With r²SCAN on HSE06 geometries, we obtain for C on N's site next to O on N's site in Si2N2O (Cmc21) (charge +1, spin 1/2, about C1 symmetry, nucleus: Si with 1 O at 1.62 Å, 2 N at 1.71 to 1.73 Å and 1 C at 1.82 Å, 1.82 Å from the atom with the most spin) (remark: the isotropic part lacks core polarization) a Fermi-contact hyperfine coupling a for silicon-29 of 36.2 MHz and an anisotropic HF interaction constant b for ²⁹Si (defined by A∥ = a + 2b) of -0.94 MHz.